DFT results

compound	symmetry	functional	lowest zone-center optical phonon frequency (negative if imaginary) [cm^-1]
RbAlBr6	P1	r2SCAN	17.41